r2SCAN meta-GGA run on cubic PtLi2H6 [Fm-3m, no. 225], bismuth on the platinum site, 1 in 8 finished: energy of substitution = 7.6 eV
DFT (PBEsol) run on rhombohedral TiCaSb2 [R3m, no. 160] finished: electronic density of states near the Fermi level (within about 0.2 eV) = 0.449 states/eV per atom, average electron speed at the Fermi level = 3.937 10⁵ m/s
HSE06 hybrid DFT run on monoclinic NbInSr2O6 [P21/c, no. 14], zirconium on the niobium site, 1 in 4 finished: theoretical largest energy gap near the Fermi level = 4.932 eV, theoretical E_LUMO − E_HOMO = 0.000 eV, total magnetization of the cell = 1 Bohr magnetons, maximum local spin moment = 0.135 Bohr magnetons
rev-vdW-DF2 run on LaPtGe3 [P2/m], (100) surface, 12.7 Å film (remark: doubtful: it includes the strain energy of another functional's geometry) finished: specific surface energy = 1.1 J/m^2
DFT (PBEsol) run on monoclinic Cu4Ru2La3 [C2/m, no. 12], (010) face, 8.4 Å film finished: work function φ = 3.5 eV
rev-vdW-DF2 run on monoclinic Sn2Pb3S2Te3 [Cm, no. 8] (remark: doubtful: the gap is so narrow that the bands may be crossed or inverted) finished: theoretical smallest valence-to-conduction band gap at the same k-point = 0.197 eV
r²SCAN+SOC run on orthorhombic Cu6Au5Pt [Immm, no. 71], (001) face, 17.7 Å film finished: electronic density of states near the Fermi level (within about 0.2 eV) = 0.275 states/eV per atom
DFT (PBEsol) run on tetragonal Zn2RuTi3 [P4/mmm, no. 123] finished: frequency of the lowest Γ-point optical mode (negative values denote imaginary frequencies) = 115.3 cm^-1
r2SCAN meta-GGA run on monoclinic La3GeN [C2/m, no. 12] finished: electronic density of states near the Fermi level (within about 0.4 eV) = 0.707 states/eV per atom
HSE06 hybrid DFT run on triclinic AlCu5Pt4 [P-1, no. 2], (100) face, 8.4 Å film finished: work function φ = 4.8 eV
HSEsol run on monoclinic AuBaSbTe3 [P21/m, no. 11], (010) face, 8.9 Å film finished: theoretical smallest valence-to-conduction band gap at the same k-point = 1.251 eV
DFT (PBEsol) run on trigonal WNbTa2C2 [P3m1, no. 156], neutral vacancy on the tantalum sublattice (site 1 of 2), 24-atom cell, from the pure elements finished: defect formation enthalpy ΔHf = 5.3 eV
DFT (PBEsol) run on Ti3B4 [Immm], (100) surface, 4.5 Å film finished: specific surface energy = 3.8 J/m^2
DFT (PBEsol) run on rhombohedral Cr2NbHf2C5 [R3m, no. 160], neutral vacancy on the niobium sublattice, 40-atom cell finished: avg. 1NN radial relaxation around the defect (+ outward, − inward) = 0.018 angstrom, greatest distance moved by any host atom = 0.288 angstrom
BEEF-vdW run on tetragonal La2O [P4/mmm, no. 123], (110) face, 7.7 Å film (remark: doubtful: it includes the strain energy of another functional's geometry) finished: specific surface energy = 0.7 J/m^2
HSE06 hybrid DFT run on orthorhombic Ca2Cs4Cl4I3Br [Amm2, no. 38] finished: formation energy = -2.1 eV atom⁻¹
r2SCAN meta-GGA run on NiCuAl2 [Cm] finished: electronic density of states near the Fermi level (within about 0.4 eV) = 0.502 states/eV per atom
r2SCAN meta-GGA run on orthorhombic SnCr2Nb6 [Imm2, no. 44] finished: ρ = 8.527 g cm⁻³, mean nearest-neighbour (NN) spacing = 2.685 angstrom, unit cell dimension a = 3.246 angstrom, cell parameter along the b axis = 9.589 angstrom, c = 9.762 angstrom, average distance between Nb and its 14 nearest neighbours = 2.988 angstrom
DFT-LDA run on monoclinic GeBiSbTe4 [Pm, no. 6] (remark: doubtful: it includes the strain energy of another functional's geometry) finished: formation energy = -0.1 eV atom⁻¹
DFT (PBEsol) run on tetragonal GaRu4Y5 [P4/mmm, no. 123] finished: electronic density of states near the Fermi level (within about 0.4 eV) = 0.701 states/eV per atom
HSE06+D3 run on InAt3 [C2/m], sheet, 2 layers finished: EA = 4.3 eV
optB88-vdW run on tetragonal ordered Ta0.5Nb0.5Mo [P4/mmm, no. 123] finished: electronic density of states near the Fermi level (within about 0.2 eV) = 0.605 states/eV per atom, average electron speed at the Fermi level = 7.356 10⁵ m/s
r2SCAN meta-GGA run on tetragonal AuCuCs2Br6 [I4/mmm, no. 139], (100) face, 3.8 Å film finished: EA = 5.1 eV
rSCAN run on BeZnTe2 [Pna21], (010) surface, 12.4 Å film (remark: doubtful: it includes the strain energy of another functional's geometry) finished: specific surface energy = 0.3 J/m^2
r2SCAN meta-GGA run on triclinic Bi2S3 [P-1, no. 2], neutral vacancy on the bismuth sublattice (site 1 of 3), 30-atom cell finished: avg. 1NN radial relaxation around the defect (+ outward, − inward) = -0.131 angstrom, greatest distance moved by any host atom = 0.863 angstrom
DFT (PBEsol) run on monoclinic InZn3Eu2 [Cm, no. 8] finished: average distance between In and its 10 nearest neighbours = 3.075 angstrom, average distance between Zn and its 10 nearest neighbours = 3.045 angstrom
GW (G0W0 from r²SCAN) run on orthorhombic Zn6SeTe5 [Pmm2, no. 25] finished: theoretical largest energy gap near the Fermi level = 2.222 eV, theoretical E_LUMO − E_HOMO = 2.222 eV
DFT (PBEsol) run on MgYAl4 [P-3m1], (10-10) surface, 4.8 Å film finished: specific surface energy = 1.1 J/m^2
HSE06+D3(BJ) run on triclinic MoW2S6 [P1, no. 1] finished: theoretical largest energy gap near the Fermi level = 1.528 eV, theoretical E_LUMO − E_HOMO = 1.528 eV
PET-OMAD-S (machine-learned potential) run on tetragonal LaMg2Si2 [I4/mmm, no. 139], neutral vacancy on the magnesium sublattice, 25-atom cell, from the pure elements finished: defect formation enthalpy ΔHf = 1.0 eV
MACE-MPA-0 (machine-learned potential) run on tetragonal CrCuSrAs2 [I-4m2, no. 119], (100) face, 6.0 Å film finished: specific surface energy = 0.9 J/m^2
MACE-MPA-0 (machine-learned potential) run on tetragonal Al3NiCo2 [P4/mmm, no. 123] finished: cell volume per atom = 12 A^3/atom